Computed values

At the DFT-PBEsol level, a (001) slab of PtGeTe (P213) (film thickness 9.4 Å) shows a work function Φ of 4.71 eV. At the DFT-PBEsol level, a (001) slab of In4SnTe5 (I4/mmm) (film thickness 15.5 Å) shows a work function Φ of 4.44 eV.